Calculated properties

[HSE06 hybrid DFT] Al3Ga5N6As2 in P3m1: density of states within about 0.4 eV of the Fermi energy = 0.073 states/eV per atom
[OFR2] TiNi9Sb2 in P4/mmm, neutral Ti-on-Ni antisite (site 4 of 4), 48-atom cell: density of states within about 0.4 eV of the Fermi energy = 0.709 states/eV per atom
[DFT-LDA] SrMgCu2 intermetallic in P6_3/mmc, neutral strontium vacancy (V_Sr), 32-site supercell: density of states within about 0.4 eV of the Fermi energy = 0.468 states/eV per atom
[TM] Au3InSbBi in P21/m: density of states within about 0.4 eV of the Fermi energy = 0.426 states/eV per atom
[vdW-DF-cx] Nb6Mo5Al intermetallic in C2/m, scandium at the niobium position (Sc_Nb) (next to 2 Al, 6 Mo and 6 Nb), 1 out of 12: density of states within about 0.4 eV of the Fermi energy = 0.718 states/eV per atom
[GAM] cobalt nickel silicide (CoNi3Si4) in R3, neutral silicon antisite on the nickel site (Si_Ni), 32-site supercell: density of states within about 0.4 eV of the Fermi energy = 0.396 states/eV per atom
[r2SCAN meta-GGA] niobium telluride (Nb5Te4) in I4/m, aluminum at the niobium position (Al_Nb) (7-fold site), x_Al = 10%: density of states within about 0.4 eV of the Fermi energy = 0.417 states/eV per atom
[vdW-DF3-opt2] IrAgBi₂O₈ in P2/m, #10, neutral iridium on the bismuth site, periodic cell with 24 atoms: density of states within about 0.4 eV of the Fermi energy = 0.531 states/eV per atom
[DFT-LDA] V3Mo4 intermetallic in R-3: density of states within about 0.4 eV of the Fermi energy = 0.745 states/eV per atom
[r²SCAN+D3(BJ)] hafnium rhodium germanide (HfRh3Ge2) in P6_3/mmc, neutral rhodium self-interstitial (Rh_i), 36-site supercell: density of states within about 0.4 eV of the Fermi energy = 0.355 states/eV per atom
[HSE06 hybrid DFT] Nb3WMn8 intermetallic in P3m1, copper at the manganese position (Cu_Mn) (site 2 of 4), 1 out of 24: density of states within about 0.4 eV of the Fermi energy = 0.699 states/eV per atom
[AM05] strontium ruthenium nickel oxide (SrRuNiO6) in P312: density of states within about 0.4 eV of the Fermi energy = 0.529 states/eV per atom, spin polarization near the Fermi level = 27.42 %, highest spin magnetic moment among all atomic sites = 1.058 Bohr magnetons
[r²SCAN+D3(BJ)-ATM] TaW6Al in P4/mmm, Zn substituting for Al, 1 in 4: density of states within about 0.4 eV of the Fermi energy = 0.648 states/eV per atom
[HSE12s] strontium copper phosphide (SrCuP) in P-6m2, neutral phosphorus vacancy (V_P), 24-site supercell: density of states within about 0.4 eV of the Fermi energy = 0.288 states/eV per atom
[r²SCAN+rVV10] C15 Co2Ti, hafnium at the cobalt position (Hf_Co), 1 out of 16: density of states within about 0.4 eV of the Fermi energy = 1.308 states/eV per atom
[DFT (PBEsol)] La2Pt2Au in P4/mbm, neutral H interstitial, 30-atom cell: density of states within about 0.4 eV of the Fermi energy = 0.503 states/eV per atom
[HSE06 hybrid DFT] Ti2NbZn in P4/mmm: density of states within about 0.4 eV of the Fermi energy = 0.713 states/eV per atom
[vdW-DF2] ordered Si1.5Ge0.5C in P1, aluminum at the silicon position (Al_Si) (site 1 of 6), 1 out of 12: density of states within about 0.4 eV of the Fermi energy = 0.092 states/eV per atom
[HSE03] Ge5Si3C6 in Cm, Sb substituting for Ge (site 4 of 5), 1 in 15: density of states within about 0.4 eV of the Fermi energy = 0.126 states/eV per atom
[DFT-LDA] niobium vanadium oxide (NbVO4) in Pmc2_1: density of states within about 0.4 eV of the Fermi energy = 0.555 states/eV per atom, spin polarization near the Fermi level = 84.67 %, highest spin magnetic moment among all atomic sites = 1.685 Bohr magnetons
[HSE06 hybrid DFT] Ta4AlC3 in P63/mmc, Ag substituting for Al, 16.7% Ag: density of states within about 0.4 eV of the Fermi energy = 0.210 states/eV per atom
[r²SCAN+SOC] Pd3Se2 in R3, S substituting for Se, 1 in 14: density of states within about 0.4 eV of the Fermi energy = 0.382 states/eV per atom
[r2SCAN meta-GGA] TaFe4In intermetallic in F-43m, neutral indium antisite on the iron site (In_Fe), 24-site supercell: density of states within about 0.4 eV of the Fermi energy = 0.623 states/eV per atom, spin polarization near the Fermi level = -12.81 %, net μ_spin per cell = 30.77 Bohr magnetons, highest spin magnetic moment among all atomic sites = 2.481 Bohr magnetons
[r2SCAN meta-GGA] palladium selenide (Pd5Se4) in P2_1/c: density of states within about 0.4 eV of the Fermi energy = 0.435 states/eV per atom
[r2SCAN meta-GGA] yttrium tantalum nitride (Y4TaN5) in I4: density of states within about 0.4 eV of the Fermi energy = 0.223 states/eV per atom
[HSE06 hybrid DFT] IrB in P-6m2, Cl substituting for B, 1 in 18: density of states within about 0.4 eV of the Fermi energy = 0.198 states/eV per atom
[SOGGA11] RuRh2Ga3 intermetallic in P-3m1, neutral gallium vacancy (V_Ga) (next to 7 Rh and 1 Ru), 36-site supercell (remark: doubtful): density of states within about 0.4 eV of the Fermi energy = 0.349 states/eV per atom
[mBEEF] hexagonal tantalum disilicide: density of states within about 0.4 eV of the Fermi energy = 0.281 states/eV per atom
[optPBE-vdW] stannite MnCu2GeSe4, neutral lithium at an interstitial site (Li_i), 32-site supercell: density of states within about 0.4 eV of the Fermi energy = 0.187 states/eV per atom, spin polarization near the Fermi level = -31.43 %, net μ_spin per cell = 18.99 Bohr magnetons, highest spin magnetic moment among all atomic sites = 4.092 Bohr magnetons
[r²SCAN+SOC] Ti3Ir intermetallic in Immm: density of states within about 0.4 eV of the Fermi energy = 0.950 states/eV per atom
[r2SCAN meta-GGA] Sr2Zn4InAl3 intermetallic in C222, gallium at the zinc position (Ga_Zn) (site 2 of 3), 1 out of 12: density of states within about 0.4 eV of the Fermi energy = 0.334 states/eV per atom
[r²SCAN+SOC] titanium zinc nitride (Ti3Zn3N) in Fd-3m, vanadium at the titanium position, 1 out of 12: density of states within about 0.4 eV of the Fermi energy = 0.647 states/eV per atom